Calculated properties

Compound; Space group; Functional; Z(CBM)
MgNi2O3 (magnesium nickel oxide); P-3m1; GW (G0W0 from r2SCAN); 0.69